CdSSeZn in Cm | PBE | min. Cd–1NN distance 2.549 Å | longest Cd bond length in the first coordination shell 2.680 Å